## Sc2InGaO6 (P-3m1), +1.5% uniaxial strain along [0001], other dimensions held
r2SCANh results
computed Eg: 3.29 eV

## Co2Al13Sn (Amm2)
PET-OMat-S (machine-learned potential) results
ΔHf: 0.03 eV atom⁻¹

## strontium ruthenium niobium oxide (Sr2RuNbO6) (P4/mmm)
LAK results
average DOS within approximately ±0.2 eV of the Fermi level: 0.190 states/eV per atom
spin polarization P close to the Fermi level: -83.60 %
maximum site-projected spin moment: 0.894 μB

## As1 Ca4 Cs1 O3 (P-6m2)
PBE results
harmonic mean of the directional hole effective masses: 1.978 m₀